First-principles data

Calculations on NbSi2 on ZnTe(110) with DFT-r2SCAN yield an interfacial energy of 1.82 J/m². With DFT-r2SCAN, we obtain for the interface between Pd3B and AlGaN2 (000-1) an interfacial energy of 1.84 J/m². With DFT-r2SCAN, we obtain for NbIr on GaN(0001) an interfacial energy of 0.50 J/m². Calculations on the interface between WSi2 and Si (110), with segregated Au with DFT-r2SCAN yield an interfacial energy of 1.59 J/m².